First-principles data

| compound | symmetry | case | theory | largest on-site spin moment [μB] |
|---|---|---|---|---|
| Sc3VO4Br4 | Fmm2, orthorhombic | pressure: 6 GPa | r²SCAN+D3(BJ)-ATM | 1.613 |